Computed values

KRbTiCl5 (Pmm2), 2 + 2 superlattice | r2SCAN | mean distance from K to its 10 nearest neighbours 3.462 Å